Calculated properties

At the r2SCAN+rVV10 level, HfO₂:(Y,Ta) in the polar Pca2₁ phase, on 6.25% and 6.25% of cation sites respectively (coherent with the (001) plane of the polar phase at 0% biaxial strain, in its own most stable orientation, one SQS supercell (Hf₂₈Y₂Ta₂O₆₄)) shows an effective coordination number of O of 3.4 and a mean bond length of O of 2.129 Å.
At the LAK on r2SCAN geometries level, an H atom (neighbours Zn at 1.64 Å (which has 3 O), Ga at 1.77 Å (4 O); nearest O at 2.46 and 2.48 Å) at interstitial H (charge -1; as H on metal; nearest metals Zn at 1.6 Å, Ga at 1.8 Å, Zn at 2.4 Å, Ga at 3.0 Å and Zn at 3.1 Å) in amorphous Ga-Zn-O with Ga:Zn = 1:1 (remark: such values missed their lab check, which had only other elements; a learned potential made the glass; usually not the lowest form at this charge) shows a quadrupole coupling C_Q of ²H of 0.056 MHz and a field-gradient asymmetry η of 0.53.
At the DFT-r2SCAN level, Ni diffusing by the vacancy mechanism in cubic ScAl in Pm-3m, no. 221 (replacing scandium, with a scandium-site vacancy as its partner) (remark: this method missed its lab check; the whole cell distorts, so it may depend on the cell's size; may not be converged with the cell's size; an upper bound) shows an activation energy of diffusion at a fixed vacancy concentration of 1.73 eV.
At the rev-vdW-DF2 level, the band of the symmetric C-H stretch of CH3 bonded to Si (3 modes per cell) at the reacting site after the step O-H* + SiMe3(NMe2) → O-SiMe3* + HNMe2 on α-cristobalite SiO₂(101) with a single-silanol density of 4.9 nm⁻² (cell covering 1.6 square nanometres) (remark: such values missed their lab check in r2SCAN+rVV10; the product may have lower forms) shows a harmonic wavenumber (intensity-weighted mean) of 2928 cm-1.
According to G0W0@ωB97X-D3(BJ)//ωB97X-D3(BJ), gaseous Bi(NMe2)3 (name: tris(dimethylamido)bismuth) (remark: not checked against measurements) has a binding energy of occupied level 2 (counted from the highest, with levels of like energy grouped) of 7.8 eV, a binding energy of occupied level 3 (counted from the highest, with levels of like energy grouped) of 8.7 eV, a binding energy of occupied level 4 (counted from the highest, with levels of like energy grouped) of 9.9 eV, a binding energy of occupied level 5 (counted from the highest, with levels of like energy grouped) of 10.8 eV, a binding energy of occupied level 6 (counted from the highest, with levels of like energy grouped) of 11.3 eV and a binding energy of occupied level 7 (counted from the highest, with levels of like energy grouped) of 12.7 eV.
According to RPBE, a single Ni atom adsorbed on Cu(110) at a biaxial strain of −3% (remark: the same calculation in r2SCAN+rVV10 missed its lab check on metal adatoms) has an adsorption energy from the free atom (negative if bound) of -3.321 eV.
According to r2SCAN on r2SCAN+rVV10 geometries, an O atom (bonded to N) of intact adsorbed Co(CO)3(NO) on bare (111)-oriented rhodium surface (θ = 1.01 nm⁻²) (remark: at best metastable, as a reacted form is lower; a charge-transfer final state, so the main line may lie higher) has a Bader charge of O (with the core hole, counting its charge) of -0.44 e and an adsorbate's gain of Bader electrons with the core hole (which overstates the charge transfer) of 0.96.
At the optB86b-vdW level, a bilayer of GaSe-type Ga2SSe (Se-Ga-Ga-S from the bottom) on GaS sliding from AbbA BccB to AbbA CaaC stacking (registry given bottom first, anions in caps, strained to a shared lattice constant a) (remark: not checked against measurements) shows a lattice constant of 3.636 Å, a change in the electrostatic potential step (vacuum above minus below) of 37.3 mV and a switchable 2D polarization (half the magnitude of the change in the vertical dipole per area) of 0.165 pC/m.
According to PBEsol (partly with r2SCAN force constants) + T-matrix and Boltzmann transport, Li on Si's site in 3C-SiC in F-43m (charge -1, 2 unpaired electrons, no free-carrier scattering) (remark: the same calculation in r2SCAN missed its lab check on dopants that give free carriers; the defect's scattering is probably a little low; leaves out scattering by the defect's spin or reorientation; may not be converged in the phonon mesh; rough, as its electronic state depends on the k-points; sensitive to a small gap between the defect's levels) has a threshold defect concentration (lowering the lattice thermal conductivity at 300 K by 10%) of 5.1e+18 cm⁻³ and a threshold defect concentration (lowering the lattice thermal conductivity at 300 K by 50%) of 7.5e+19 cm⁻³.
At the rev-vdW-DF2 level, an ordered monolayer of the amine C10H6F17N (R-NH2 → RNH2*, R = 1H,1H,2H,2H-perfluorodecyl) on bare (110) surface of RuAl (grafting density 2.66 molecules/nm², 1 per simulation cell) (remark: this kind of calculation missed its lab check; r2SCAN+rVV10's magnetism here may be an artefact; such changes were mostly too negative) shows a change in work function on coating of -1.06 eV.
At the PBEsol on HSE06 geometries level, interstitial Fe neighboring Au on a lattice site (Feᵢ–Au_Si) in diamond cubic silicon (defect charge -1, total spin 2, approximate point group Cs) (remark: the ground state is unsure; another electronic state than HSE06's; not a gapped ground state in this method) shows a net spin on all the Au atoms of 0.14 electrons, a net spin on all the Fe atoms of 2.19 electrons and a net spin on all the Si atoms of 1.67 electrons.
At the r2SCAN on r2SCAN+rVV10 geometries level, the reaction Ga-O + HBr → Ga-Br + H-O of one molecule with one Ga-O bond in glassy InGaZnO₄ (at a 1.89 Å Ga–O bond taken as representative, attacked Ga coordinated to 5 O, leaving O to 2 Ga, 1 Zn and 1 In at angles of 97°, 99° and 136° to the bond) (remark: the same calculation in r2SCAN+rVV10 missed its lab check on reaction energies; a learned potential made the glass; other bonds change too; the search is unsure in glasses with a metal; the molecule falls apart with no barrier; the attacked bond doesn't fully break; includes a lasting rearrangement of the glass) shows a reaction energy (from the free gas and the empty glass, negative if favourable) of 1.39 eV.
According to harmonic transition-state theory on optB88-vdW//rev-vdW-DF2, the reaction MoCp2Cl2* + B* → MoCp2Cl* + BCl* on Mo(110) precovered with 24.0 B per nm² (1.75 nm² of surface per periodic cell) (remark: the same calculation in rev-vdW-DF2 missed its lab check on clean surfaces' barriers; the search may have missed a lower arrangement of the layer; the path may rise further; only an estimate, as no saddle converged; may be too fast, as any rise to the separated fragments isn't counted) has a log10 of the forward rate constant in s⁻¹ (200 °C, per site at unit coverages) of 1.0, a log10 of the forward rate constant in s⁻¹ (300 °C, per site at unit coverages) of 3.1 and a log10 of the forward rate constant in s⁻¹ (400 °C, per site at unit coverages) of 4.6.
According to rev-vdW-DF2, OH adsorbed on the Pt(111)(2×2)-O surface with O in fcc hollows at 1/4 ML (intact molecule, surface coverage 0.94 nm^-2) has a shortest bond from adsorbate O to surface Pt of 1.99 Å.
According to binary-encounter-Bethe (BEB) theory on G0W0 levels//ωB97X-D3(BJ), gaseous BN (name: boron mononitride) (remark: this method missed its lab check) has a peak total electron-impact ionization cross section of 3.67 Å².
At the DFT-PBEsol level, polar orthorhombic (Pca21) ZrO2 with In on 6.25% of the cation sites and compensating vacancies on 1.56% of the O sites ((001) film at -2% biaxial strain, one quasi-random Zr30In2O63 cell, uniform polarization reversal with the polar and spacer layers swapping roles) (remark: the same calculation in r2SCAN+rVV10 missed its lab check; real films switch at far lower fields) shows an intrinsic coercive field from the path's steepest slope (forward) of 7.9 MV/cm and an intrinsic coercive field from the path's steepest slope (backward) of 6.8 MV/cm.
At the LAK with a full core hole on r2SCAN geometries level, an O atom (neighbours Ga at 1.83 Å (which has 4 O), Zn at 1.94 Å (4 O), Zn at 1.98 Å (5 O)) in amorphous Ga-Zn-O with Ga:Zn = 1:5 (defect-free quenched configuration #5, spectral broadening 1 eV, measured ZnO peak used as the energy calibration standard) (remark: not checked against measurements; a learned potential made the glass) shows a peak cross-section of the O K-edge absorption (1st of 3 peaks) of 1.04 Mb, a peak cross-section of the O K-edge absorption (2nd of 3 peaks) of 0.43 Mb and a peak cross-section of the O K-edge absorption (3rd of 3 peaks) of 0.39 Mb.
At the r2SCAN+rVV10//rev-vdW-DF2 level, the reaction SiH2Cl2* → SiHCl2* + H* on Si-terminated CoSi2(111) precovered with 5.4 Co per nm² (1.12 nm² cell) (remark: the same calculation in rev-vdW-DF2 missed its lab check on clean surfaces' barriers; may include the slab's own magnetism; an adsorbed state may be short-lived; it may split as it lands) shows an activation barrier from the adsorbed reactant of 0.03 eV.
According to DFT-PBEsol, diffusion of the pair of substitutional Cu and a vacancy on Si sites along the (114)[1-10] symmetric tilt grain boundary in C11b WSi2 (remark: not checked against measurements) has a migration barrier (along [1-10]) of 1.44 eV and a migration barrier (along [22-1]) of 3.47 eV.
At the r2SCAN+rVV10 with HSE06 band edges level, Be on Bi's site in rhombohedral Bi2Se3 in R-3m (remark: this method missed its lab check) shows a highest stable charge of 0.00 e and a lowest stable charge of -1 e.
According to PW6B95-D3(BJ)//ωB97X-D3(BJ), the ligand redistribution SiH(CH₃)₃(g) + SiCl(CH₃)₃(g) → SiHCl(CH₃)₂(g) + Si(CH₃)₄(g) (remark: not checked against measurements) has a reaction enthalpy at 298 K of 6.3 kJ/mol.
According to DFT-r2SCAN, a Ga atom (bonded to 4 O at 1.84 to 1.89 Å) in amorphous In-Ga oxide (In:Ga = 2:1) (defect-free, quenched sample 3) (remark: such values missed their lab check; a learned potential made the glass) has a quadrupole coupling C_Q of ⁷¹Ga of -10.0 MHz and a field-gradient asymmetry η of 0.48.
At the TASK on r2SCAN geometries level, GaSb:Ge (F-43m, [Ge] = 1.1×10²¹ cm⁻³, 6.25% of the Ga sublattice) (periodically arranged neutral impurities, cell dimensions from r2SCAN+rVV10 for the undoped crystal, no spin-orbit interaction) (remark: not checked against measurements) shows an energy of the conduction valley at L relative to the band edge (undoped host) of 0.225 eV, a change on doping in the energy of the conduction valley at L relative to the band edge of 0.154 eV, an energy of the conduction valley at 0.81 of the way from Γ to X relative to the band edge (undoped host) of 0.683 eV and a change on doping in the energy of the conduction valley at 0.81 of the way from Γ to X relative to the band edge of 0.005 eV.
At the rev-vdW-DF2 level, CHOH adsorbed on Ir(211) precovered with 1.6 (Cp) per nm² (1.82 nm² cell) (remark: this method missed its lab check on clean surfaces; the clean surface's cell may differ in width) shows a change in adsorption energy from the clean surface (positive if weaker) of -0.01 eV.
According to LAK on r2SCAN geometries, the O atom (of those within 4 Å) whose 1s level changes most at an O vacancy holding one H (charge +1) in amorphous In-Zn-O with In:Zn = 1:3 (remark: such values missed their lab check; a learned potential made the glass; some sites aren't minima in HSE06; some sites include a lasting rearrangement of the glass) has a size of the quadrupole coupling C_Q of ¹⁷O (mean over 21 sites) of 2.76 MHz, a size of the quadrupole coupling C_Q of ¹⁷O (lowest of 21 sites) of 1.15 MHz, a size of the quadrupole coupling C_Q of ¹⁷O (highest of 21 sites) of 4.79 MHz, a scatter (1σ) of the size of the quadrupole coupling C_Q of ¹⁷O (over 21 sites) of 0.93 MHz, a size of the quadrupole coupling C_Q of ¹⁷O (mean over the 4 sites where it's bonded to 2 In and 2 Zn) of 3.23 MHz and a size of the quadrupole coupling C_Q of ¹⁷O (mean over the 10 sites where it's bonded to 1 In and 3 Zn) of 2.68 MHz.
According to PBEsol on HSE06 geometries, an O monovacancy neighboring a Ga atom occupying a Ti lattice site (V_O–Ga_Ti) in rutile titania in P4₂/mnm, no. 136 (charge +2, spin 1/2, about C1 symmetry, nucleus: Ga with 5 O at 1.84 to 2.02 Å, part of the defect, 2.02 Å from the atom with the most spin) (remark: the isotropic part lacks core polarization) has an isotropic ⁶⁹Ga hyperfine coupling a of -60.9 MHz and an axial ⁶⁹Ga hyperfine coupling b (A∥ = a + 2b) of -1.48 MHz.
At the RPBE//rev-vdW-DF2 level, the surface step H₂* + Cl* → HCl* + H* on the mixed Al/Ir-terminated IrAl(110) surface carrying 7.8 preadsorbed Cl per nm² (1.02 nm² of surface per periodic cell) (remark: the layer rearranges into a higher form than its reference, and a lower one may exist) shows an activation barrier from the separately adsorbed reactants of 1.24 eV and a reverse activation barrier from the separately adsorbed products of 2.20 eV.
At the r2SCAN+rVV10 level, the band of the rock of CH3 bonded to three Ru (2 modes per cell) at the reacting site after the step NMe2* → NMe* + CH3* (earlier: NMe2 is adsorbed alone) on bare Ru(0001) (1.0 nm² cell) (remark: not checked against measurements; the product may have lower forms) shows an infrared intensity (per cell, field normal to the surface) of 0.0 km/mol.
According to HSE06 ΔSCF on r2SCAN geometries, a P antisite on the In site neighboring a C atom occupying a P lattice site (P_In–C_P) in cubic indium(III) phosphide in F-43m, no. 216 (charge -1, atom: P with 1 C at 1.73 Å, part of the defect) (remark: such values missed their lab check, which had only other elements; one k-point can split like atoms by about 0.3 eV) has a core-level P 2p binding-energy shift (relative to the perfect crystal) of 1.24 eV.
At the r2SCAN+rVV10 level, the (10-10) face of β-Si₃N₄ (4.5 NH₂ + 4.5 NH per nm²) after adsorption of 4.5 HF per nm² (simulation cell with a 1.32 nm² cross-section parallel to the surface) (remark: from a provisional projection) shows a mean H-N ICOHP (added H bonded to 1 N) of -9.20 eV and a mean H-N bond order ICOBI (added H bonded to 1 N) of 0.86.
At the DFT-r2SCAN level, Si diffusion along the coincidence interface of Ir(111) with Si-terminated 3C-SiC(111) (4:3 heterointerface supercell, azimuthal angle 30°, misfit strain of 1.9% and 1.9% accommodated in SiC) (remark: this method missed its lab check; an idealized interface) shows an energy of the substitutional Si above the most stable state of Si there of 0.00 eV, an energy of the pair of substitutional Si and a vacancy on Ir sites above the most stable state of Si there of 1.18 eV and an energy of the Si interstitial or interstitialcy above the most stable state of Si there of 2.62 eV.
According to r2SCAN with a full core hole, an O atom (neighbours Ga at 1.83 Å (which has 4 O), In at 2.11 Å (6 O), In at 2.19 Å (6 O)) in a-In–Ga–Zn–O with cation ratio In:Ga:Zn = 2:3:1 (defect-free quenched configuration #3, spectral broadening 1 eV, measured ZnO peak used as the energy calibration standard) (remark: not checked against measurements; a learned potential made the glass) has a peak cross-section of the O K-edge absorption (1st of 3 peaks) of 1.19 Mb, a peak cross-section of the O K-edge absorption (2nd of 3 peaks) of 0.81 Mb and a peak cross-section of the O K-edge absorption (3rd of 3 peaks) of 0.43 Mb.